Simulation summary

According to r²SCAN, an O atom (bonded to 1 Ga and 3 Zn; 3.28 Å from the defect) at interstitial H (charge -1; as H on metal; nearest metals Zn at 1.7 Å, In at 2.0 Å, Zn at 2.8 Å, In at 3.3 Å and Zn at 3.4 Å) in In-Ga-Zn oxide (amorphous, 1:1:4 metal atomic ratio) (remark: not checked against measurements; a learned potential made the glass; usually not the lowest form at this charge; without the cell's charged background, about 0.2 eV higher per unit of positive charge; with the core hole its sign may differ) has a ΔEB(O 1s, initial state) with respect to the pristine-film O average of 0.29 eV and an initial-state O 1s core-level shift (CLS) from the same atom's binding energy in the pristine structure of -0.02 eV.
According to r²SCAN+rVV10, the reaction SiCl3* + H* → SiCl2* + HCl(g) (elimination from an adsorbed fragment; the group's Cl leaves with the other site's H) at two neighbouring atoms of a step's edge (Si-SiCl3 and Si-H) on Si(001)-(2×1) with SB steps lacking rebonded edge atoms and H passivation away from the reaction site (A = 4.73 nm² per surface cell) (remark: not checked against measurements; the path's product lies well above the lowest) has an energy change of reaction, final state = separated products of 2.91 eV, an energy change of reaction up to the adsorbed products of 2.65 eV and a desorption energy of the gaseous product of 0.26 eV.
According to r²SCAN, a Zn atom (neighbours O at 1.90, 1.99, 2.04 and 2.04 Å; nearest metal Ga at 2.62 Å; 2.44 Å from the defect) at interstitial H (charge +1; as a hydroxyl; nearest metals Zn at 2.4 Å, Zn at 2.6 Å, Zn at 2.8 Å, Ga at 2.9 Å and In at 3.0 Å) in In-Ga-Zn oxide (amorphous, 1:1:2 metal atomic ratio) (remark: such values missed their lab check; a learned potential made the glass; includes a lasting rearrangement of the glass) has a ⁶⁷Zn C_Q of -20.7 MHz and a quadrupole asymmetry parameter η of 0.75.
According to ωB97X-V, the transition state of the gas-phase ligand exchange WCl6 + Al(N(CH3)2)3 → W(N(CH3)2)Cl5 + Al(N(CH3)2)2Cl (step 1 of the 2-step singlet mechanism) has a tungsten–chlorine distance for the bond that the reaction cleaves of 2.41 Å, a Mayer bond order of the reaction's scissile W–Cl bond of 0.79, an aluminum–nitrogen distance for the bond that the reaction cleaves of 1.83 Å, a Mayer bond order of the reaction's scissile Al–N bond of 0.94, a tungsten–nitrogen distance for the bond that the reaction forms of 3.64 Å and a Mayer bond order (MBO) of the W–N bond created during the reaction of 0.17.
According to HSE06 (partly with r²SCAN force constants) + T-matrix and Boltzmann transport, a H_{As} center in cubic AsIn (space group F-43m) (charge-neutral defect, H relaxed from the lattice site to an interstitial-like position next to a vacancy) (remark: the same calculation in r2SCAN missed its lab check; from a small supercell, whose images affect the defect strongly) has a κph (T = 300 K, n_def = 1 × 10¹⁷ cm⁻³) of 27.1 W/m-K, a κL at 300 K with 1 × 10¹⁸ defects/cm³ of 26.2 W/m-K, a lattice heat conductivity for 1 × 10¹⁹ defects per cubic centimeter at 300 K of 20.8 W/m-K, a phonon thermal conductivity at 300 K and a defect density of 1 × 10²⁰ cm⁻³ of 10.5 W/m-K and a lattice thermal conductivity at 300 K for a defect concentration of 1 × 10²¹ cm⁻³ of 4.21 W/m-K.
According to r²SCAN+rVV10, antipolar orthorhombic (Pbca) HfO2 with Mg on 6.25% of the cation sites and Mo on 6.25% of the cation sites (stress-free, one quasi-random Hf28Mg2Mo2O64 cell) has a cell volume divided by the number of cation sites of 32.54 Å3.
According to HSE06 ΔSCF on r²SCAN geometries, an O atom (neighbours In at 2.12 Å (which has 5 O), In at 2.13 Å (6 O), In at 2.22 Å (4 O), In at 2.52 Å (6 O); 3.56 Å from the defect) at an O vacancy holding one H (charge -1; as H on metal; the missing O was bonded to 3 In; nearest metals In at 1.8 Å, In at 2.2 Å, In at 2.2 Å, In at 2.9 Å and In at 3.6 Å) in In-Ga-Zn oxide (amorphous, 10:1:1 metal atomic ratio) (remark: not checked against measurements; a learned potential made the glass; it may ionize in a larger cell; metals trap two of the electrons, and in HSE06 such forms are almost never as stable as charge +1; without the cell's charged background, about 0.2 eV higher per unit of positive charge) has an O 1s core-level shift (CLS) from the mean O binding energy in the pristine film of -0.71 eV.
At the r²SCAN level, a Ge_{V} center in NV (space group P-6m2) (element-rich limits at μi = μi(pure element) or where a vacancy formation energy reaches zero, other compounds neglected) (remark: not checked against measurements) shows a heat of solution of bulk germanium at the V-rich limit of 5.88 eV and a heat of solution of bulk germanium at the N-rich limit of 3.17 eV.
At the r²SCAN level, a Ga atom (with a share of the trapped electrons; neighbours O at 1.87, 1.89 and 1.95 Å; nearest metal Ga at 2.39 Å; 4.68 Å from the defect) at interstitial H (charge -1; as a hydroxyl; nearest metals Ga at 2.4 Å, Zn at 2.5 Å, Zn at 2.5 Å, Ga at 2.6 Å and Ga at 2.7 Å) in non-crystalline Ga-Zn oxide of metal composition Ga:Zn = 5:1 (remark: a learned potential made the glass; metals trap two of the electrons; includes a lasting rearrangement of the glass) shows a number of s electrons gained within the atom's sphere on introducing the defect of 0.11.
According to r²SCAN+rVV10//rev-vdW-DF2, the splitting of surface-bound HCOOH into surface-bound COOH and H on the ruthenium (0001) surface already carrying 1.3 cyclopentadienyl ligands per square nanometer (in-plane cell area 1.59 nm²) (remark: the same calculation in rev-vdW-DF2 missed its lab check on clean surfaces' barriers) has an activation energy from the adsorbed reactant of 0.11 eV and an Ea of the reverse step, with the products adsorbed apart as the reference of 1.09 eV.
At the LC-ωPBE-D3(BJ)/SMD//B3LYP-D4 level, the wet-etch step in which HBr in water breaks the In-As bond of the InAs cluster model In(OH)2(H2O)-AsH2 (1 M pre-complexed etchant, +3 explicit H2O, new metal-ligand bond forms first) (remark: this method missed its lab check; in ωB97M-V/SMD it lies below a neighboring minimum, so is no barrier from that side; includes the metal's uptake of water; the metal may hold too few waters) shows a G_rel of the 3rd TS (In-As bond-breaking step, T = 25 °C, zero at isolated reactants) of -28.7 kJ/mol.
At the LDA level, a perovskite BaZrO3 supercell of 8 formula units with 1 Zr replaced by Ga and another 1 by Ta (lowest-energy ordering found, stress-free, P4/m symmetry, pseudocubic a ≤ b ≤ c, single-domain clamped crystal at 0 K) (remark: not checked against measurements) shows a relative permittivity εr in the c direction from the D–E chord between ±1 MV/cm of 46.0, an induced polarization ΔPc (E ∥ c, 1 MV/cm) of 3.98 μC/cm2 and a stored energy density ∫E dP from 0 to 1 MV/cm along c of 1.97 J/cm³.
At the r²SCAN+rVV10 level, a shorted capacitor of tetragonal (P4mm) BaTiO3 (001) between Ru(0001) electrodes (11 cation planes thick, ending in BaO, hcp Ru strained to fit the film, single domain, at the interface that the polarization points toward) (remark: not checked against measurements; an interface reacted) shows a density of atomic contacts across the interface between film-side Ba and electrode-side Ru of 23.3 per nm², a shortest distance from a film barium atom to an electrode ruthenium atom of 3.48 Å and a mean separation of film Ba and electrode Ru atoms in contact across the interface of 3.92 Å.
At the RPBE on rescaled r²SCAN geometries level, carbon trapped by the nitrogen vacancy in AlNTi2 (space group P6_3/mmc) (C coordinated by 6 Ti, vacancy formation energy included, C from CH4 releasing H2, removed N referenced to elemental N) (remark: not checked against measurements) shows an energy of solution ΔE_sol (ZPE not included) of 2.63 eV and a dissolution energy with r2SCAN zero-point correction of 2.10 eV.
At the DD-RSH-CAM level, Rh on Al's site in AlSb (space group F-43m) shows a d_min(Rh–Sb), q = +1 of 2.58 Å, a displacement of Rh from the lattice site in charge state +1 of 0.01 Å, a d_min(Rh–Sb), q = 0 of 2.54 Å, a displacement of Rh from the lattice site in charge state 0 of 0.29 Å, a d_min(Rh–Sb), q = -1 of 2.62 Å and a displacement of Rh from the lattice site in charge state -1 of 0.07 Å.
At the transition-state theory on HSE06-D3(BJ)//r²SCAN+rVV10 with a ωB97M-V cluster correction level, the reaction Mg-O-H* + SiCl4 → Mg-O-SiCl3* + HCl (next cycle's ligand exchange; following O-H* + MgCp2 → O-Mg(C5H5)* + CpH and then O-Mg(C5H5)* + H2O → O-Mg(OH)* + CpH; the grafted Mg is bonded to two O and one OH of the surface) on hydroxylated α-cristobalite SiO2(101) (single silanols, 4.9 OH/nm²) (in-plane supercell area of 1.63 nm²) (remark: r2SCAN+rVV10 missed its lab check on barriers; a higher saddle may lie on the way; the products lie above the transition state; the starting surface has a lower form) shows a log10 of k in s⁻¹ for the step from an intermediate over the barrier at 100 °C of 5.6, a log10 of k in s⁻¹ for the step from an intermediate over the barrier at 200 °C of 7.0, a log10 of k in s⁻¹ for the step from an intermediate over the barrier at 300 °C of 7.8 and a log10 of k in s⁻¹ for the step from an intermediate over the barrier at 400 °C of 8.5.
At the r²SCAN+rVV10 level, the reaction O-H* + SiH3(NiPr2) → O-SiH3* + HNiPr2 (first ligand exchange) on hydroxylated monoclinic HfO2(-111) surface with terminal and bridging OH densities of 2.3 and 2.3 nm⁻², respectively (A = 1.31 nm² per surface cell) shows a change in zero-point energy on adsorption, before reaction of 0.02 eV and a zero-point energy correction to the reaction energy from the separated reactants to the separated products of 0.04 eV.
At the r²SCAN+rVV10 level, a single C adatom on monolayer 1T-SnS2 (remark: not checked against measurements; the adatom is metastable, as it's lower once it enters or rearranges the surface; may depend on the cell and k-mesh) shows an adsorption energy referenced to the isolated gas-phase atom (negative if bound) of -3.733 eV.
At the RPBE//r²SCAN+rVV10 level, the reaction O(g) → O(surface) on Cl-terminated Ge(111) (one Cl per top Ge) with 2.4 O per nm² adsorbed (surface area of 1.25 nm² per cell) (remark: r2SCAN+rVV10 missed its lab check on metals; a rebuilt layer, which a real surface needn't reach) shows an integral reaction energy at this coverage, averaged from zero coverage of -4.21 eV.
At the DD-r²SCAN level, Sc on Hf's site next to Ta on Hf's site in HfZrO4 (space group Pc) (an ordered alloy, in its lowest form at each charge) (remark: not checked against measurements) shows a (0/+) level relative to the valence band maximum of 0.99 eV, a pressure derivative of the (+1/0) level position above the valence-band maximum of -2 meV/GPa and a d(EC − ET)/dp, +1/0 level of 16 meV/GPa.
According to ωB97M-V/C-PCM//B3LYP-D4, the wet-etch step in which HCl in water breaks the Ge-O bond of the GeO2 cluster model Ge(OGeH3)2(OH)-OGeH3 (extra explicit H2O: 3, etchant: 1 mol/L, preassociated, mechanism: associative) (remark: this method missed its lab check) has a Gibbs free energy of the reactant complex relative to the separated reactants at 25 °C of 15.3 kJ/mol, a Gibbs free energy of the first transition state (Ge-Cl bond formation and H transfer) relative to the separated reactants at 25 °C of 9.4 kJ/mol, a relative Gibbs energy of intermediate 1 (adduct, 25 °C, separated reactants = 0) of 6.7 kJ/mol, a free energy of intermediate 2 (an adduct) with respect to the isolated reactants at 25 °C of 7.5 kJ/mol, a Gibbs free energy of TS2 (Ge–O bond cleavage) relative to the separated reactants at 25 °C of 17.6 kJ/mol and a relative Gibbs energy of the post-reaction complex (25 °C, separated reactants as zero) of 18.1 kJ/mol.
At the LAK on r²SCAN geometries level, an O atom (bonded to 2 Ga and 1 Zn; 3.20 Å from the defect) at interstitial H (charge +1; as a hydroxyl; nearest metals Ga at 2.3 Å, Zn at 2.4 Å, Ga at 2.4 Å, Ga at 2.6 Å and Zn at 2.7 Å) in non-crystalline Ga-Zn oxide of metal composition Ga:Zn = 1:2 (remark: such values missed their lab check; a learned potential made the glass) shows a ¹⁷O quadrupolar coupling constant C_Q of 4.97 MHz.
According to r²SCAN+rVV10, a surface S atom (bonded to 2 H, and to Hf of the adsorbate; donating an H bond to S; 1.6 Å above the adsorbate-free surface's top heavy atom) beside reacted HfCl4 (turned into Cl4H2HfS (with H2S from the slab, on S and Zn)) on zinc-blende ZnS(110) with one H2S per top-layer Zn, one third dissociated to SH + H (adsorbed at an areal density of 0.82/nm²) (remark: the surface is metastable, as it has a lower form; other products may be lower) has a shortest S-H bond distance of 1.34 Å, a maximum bond distance r_max(S–H) of 1.38 Å, a S–Hf bond length to the adsorbate of 2.73 Å and a H-bond distance between its own H and the accepting S atom of 2.21 Å.
According to a mean-field microkinetic model on r²SCAN+rVV10//rev-vdW-DF2 (worse than guessing on published processes), thermal ALD of Ni on Ni(111) cycling Ni(Me-amd)2 (step 1), O2 (step 2) and H2 (step 3) (doses: 10 Pa for 2 s then 100 Pa for 10 s then 100 Pa for 10 s, with 5 s purges, Me-amd: N,N'-dimethylacetamidinate) (remark: this model missed its lab check; the model has no sink for the precursor's carbon, so any that stays limits growth; the window has gaps; near this end, the cycles swing, perhaps falsely, and their mean is taken) has a T_min of the ALD window (scan range 50–400 °C) of 150 °C.
According to r²SCAN, the Fe_{Sc}–V_{Sc} pair in bixbyite O3Sc2 (most stable configuration on the diffusion path) (remark: a rival form or path lies close; the supercell may bias an open shell's anisotropy; not checked against measurements) has a lowest of the three principal elastic dipole components, charge -3, Fermi level pinned to the VBM (positive = lattice dilation) of 3.7 eV, a P2 (principal elastic dipole components ordered P1 ≤ P2 ≤ P3, positive = expansive), q = -3, EF = E_VBM of 4.8 eV and a maximum principal elastic dipole, charge -3, EF − E_VBM = 0 (positive for expansion) of 12.1 eV.
At the r²SCAN ΔSCF on r²SCAN+rVV10 geometries level, a surface Zr atom (bonded to 6 O, and to Cl of the adsorbate; 1.3 Å below the adsorbate-free surface's top heavy atom; one of 2 alike) beside reacted SiH3Cl (split into SiH3 (on O) and Cl (on Zr)) on bare monoclinic ZrO2(-111) (coverage 0.75 per nm²) (remark: its lab check passed, but had no case like this; its calibration, in a metal, may not carry over; other products may be lower; less sure for a transition metal in a compound) shows a Zr 3d5/2 binding energy (referenced to the vacuum level of the adsorbate-free surface, calibrated to one measured line) of 186.80 eV.
At the PBEsol on rescaled r²SCAN geometries level, a freestanding 1.78 nm thick membrane with (110) surface orientation, made of NZr (space group Fm-3m) (conduction along [001] at 300 K, 11 atomic planes thick) (remark: not checked against measurements) shows a ballistic conductance per unit width G/W of 20.4 G₀/nm, a Sharvin conductance per unit cross section GSh/A of 0.892 ×10¹⁵ S/m², a ballistic conductance per area normalized to the bulk value of 0.842, a fraction of bulk conductivity at the same constant scattering time of 0.655 and a relative contribution of the majority spin channel to the total ballistic conductance of 50 %.
According to PBEsol on HSE06 geometries, N on O's site next to Zn on Sn's site in rutile SnO2 (space group P42/mnm) (charge +2, spin 1/2, about C1 symmetry, nucleus: Sn with 6 O at 2.03 to 2.30 Å, 3.34 Å from the atom with the most spin) (remark: the isotropic part lacks core polarization) has a ¹¹⁹Sn isotropic hyperfine parameter of -128 MHz and a ¹¹⁹Sn dipolar hyperfine coupling T (A∥ = a_iso + 2T) of -3.77 MHz.
At the HSE06 on r²SCAN geometries level, one Ge interstitial in hydrogenated amorphous silicon carbide, a-SiC:H, at 42% H (mean of per-cell minimum-energy sites) (remark: not checked against measurements; the glass is a bond-switching model; a charge between them is left out, as it didn't stay on the guest) shows a (0/2+) level relative to the valence band maximum of 0.34 eV.
At the DD-PBE0 on HSE06 geometries level, the Zr_{Al}–V_{N} pair in wurtzite AlN (space group P6_3mc) (charge -1, spin 1/2, about Cs symmetry, nucleus: Zr with 4 N at 2.12 to 2.86 Å, part of the defect and with the most spin) (remark: not checked against measurements) shows a ⁹¹Zr nuclear quadrupole coupling constant (NQCC) of -11.4 MHz.
According to transition-state theory on r²SCAN+rVV10, a lone F ad-atom on Ag(110) (remark: this method missed its lab check on barriers; only a scale, as the barrier is under 3 kT) has a hopping rate per path in the easiest direction at 25 °C of 1.4e+12 s⁻¹, a hopping rate per path in the easiest direction at 100 °C of 1.8e+12 s⁻¹, a hopping rate per path in the easiest direction at 250 °C of 2.4e+12 s⁻¹ and a hopping rate per path in the easiest direction at 400 °C of 2.8e+12 s⁻¹.
At the r²SCAN level, the recoil ejection of Al from the surface of initially bare Al(111), then modified (added O: 7.3 per nm²) (kick along the outward normal to the Al atom, which has 8 Al-Al and 2 Al-O bonds to the surface and lies 0.70 Å below the highest atom, 0.83 nm² cell at 0 K) (remark: this method missed its lab check on differences between elements' cohesive energies) shows a ΔE for removal of neutral Al to infinity (all atoms frozen) of 6.33 eV.